According to MACE-MPA-0 (machine-learned potential), Cd3SeSnTe3 (R3m, rhombohedral) has a compression modulus of 44 GPa.